Computed values

Calculations on hydrogen chloride (P6_3/m) with r2SCAN+D4 yield a calculated band gap of 6.32 eV.

Calculations on NaInSnTe4 (I-4) with r2SCAN with spin-orbit coupling yield a Rashba parameter at the conduction band minimum (r2SCAN) of 0.23 eV Å, a Rashba spin-orbit coupling strength at the top of the valence band in r2SCAN of 0.44 eV Å and a valley splitting at the valence band maximum (r2SCAN) of 0.000 meV.